First-principles data

## ZrFe<sub>4</sub>Au [F-43m], under biaxial strain of -0.5% in the (001) plane
HISS results
computed E<sub>gap</sub>: 0.00 eV

## ordered Cs<sub>1.5</sub>Rb<sub>0.5</sub>AuBi [Pm]
DFT-PBEsol results
aggregate shear-wave velocity V<sub>S</sub>: 0.846 km s⁻¹
Debye temperature from elastic constants: 81.78 K

## TaHf<sub>2</sub>MoCo<sub>2</sub> [Fmm2]
DFT-r2SCAN results
volume: 15.8 Å3/atom

## CaAu<sub>2</sub>Ga<sub>3</sub> [P6/mmm]
PET-MAD-S 1.6 (machine-learned potential) results
ΔH<sub>f</sub>: -0.44 eV per atom

## Cd<sub>2</sub>SiS<sub>4</sub> [I-42m]
r2SCAN+D3(BJ)-ATM results
remark: without LO-TO splitting
ω<sub>max</sub>(Γ): 534 cm-1

## Zr<sub>2</sub>MoAu [Fm-3m]
DFT (LDA) results
electronic DOS in a window of about ±0.2 eV centered on the Fermi energy: 0.755 states/eV per atom
average Fermi velocity: 4.398 10⁵ m/s

## BaCuSn<sub>3</sub> [I4mm]
PET-OMat-S (machine-learned potential) results
remark: without LO-TO splitting
ω<sub>max</sub>(Γ): 162 cm-1

## TaPt [Cmcm]
TM results
electronic DOS in a window of about ±0.2 eV centered on the Fermi energy: 0.924 states/eV per atom
average Fermi velocity: 3.536 10⁵ m/s

## RbNaZrF6 [P312]
PBE0+SOC results
computed minimum direct band gap: 10.08 eV

## TiTaWMo [Pm]
DFT-PBEsol results
bulk modulus B<sub>0</sub>: 224 GPa

## HfMoCN [Pmn2<sub>1</sub>]
DFT-HSE06 results
remark: doubtful: it includes the strain energy of another functional's geometry
ΔH<sub>f</sub>: -0.51 eV per atom

## BeZn<sub>3</sub>Te<sub>4</sub> [P-43m], under biaxial strain of -1.5% in the (001) plane
BLYP+D3(BJ)-ATM results
remark: without LO-TO splitting
ω<sub>max</sub>(Γ): 442 cm-1

## Sc<sub>2</sub>In<sub>2</sub>N [R-3m]
rVV10 results
computed E<sub>gap</sub>: 0.00 eV

## ordered Mg<sub>0.25</sub>Cd<sub>0.75</sub>S<sub>0.5</sub>Se<sub>0.5</sub> [R-3m]
DFT (LDA) results
remark: doubtful: it includes the strain energy of another functional's geometry
ΔH<sub>f</sub>: -0.74 eV per atom

## ordered BaZn<sub>0.5</sub>Cd<sub>0.5</sub> [P4/mmm]
PET-OMat-S (machine-learned potential) results
G<sub>Hill</sub>: 14.21 GPa
Hill-averaged Young's modulus: 34.77 GPa
C<sub>11</sub>: 40.75 GPa
C<sub>12</sub>: 8.87 GPa
C<sub>13</sub>: 13.02 GPa
C<sub>33</sub>: 37.31 GPa

## Sc4Al3GaO12 [P-1]
DFT-r2SCAN results
ΔH<sub>f</sub>: -3.41 eV per atom

## HfNb<sub>3</sub>C<sub>4</sub> [Pm-3m]
DFT-PBEsol results
bulk modulus B<sub>0</sub>: 306 GPa

## ordered KAl<sub>0.5</sub>In<sub>0.5</sub>O<sub>2</sub> [P2/m]
DFT-PBEsol results
average electron effective mass: 0.33 mₑ

## KSc<sub>2</sub>F<sub>7</sub> [Cmmm]
mBEEF results
ΔH<sub>f</sub>: -4.04 eV per atom

## B<sub>3</sub>PAsSb [Imm2]
OFR2 results
ΔH<sub>f</sub>: 0.01 eV per atom

## Ba<sub>2</sub>LaBiO<sub>6</sub> [Fm-3m]
vdW-DF2 results
ΔH<sub>f</sub>: -2.68 eV per atom

## Cs<sub>2</sub>ZrBr<sub>5</sub>I [I4mm], under biaxial strain of +1.6% in the (100) plane
DFT-r2SCAN results
volume: 39.6 Å3/atom

## Cd<sub>3</sub>Sb<sub>2</sub> [P-3m1]
DFT-PBEsol results
resistivity–mean free path product in the basal plane: 18.14 10⁻¹⁶ Ω m²
product of resistivity and electron mean free path along the c direction: 25.16 10⁻¹⁶ Ω m²
polycrystalline Poisson's ratio ν (Hill average): 0.398
longitudinal acoustic velocity (polycrystalline average): 2.980 km s⁻¹
aggregate shear-wave velocity V<sub>S</sub>: 1.225 km s⁻¹
Debye temperature from elastic constants: 138.7 K

## ordered GeS<sub>0.25</sub>Se<sub>0.25</sub>Te<sub>0.5</sub> [R-3m]
B3LYP+SOC results
computed minimum direct band gap: 1.191 eV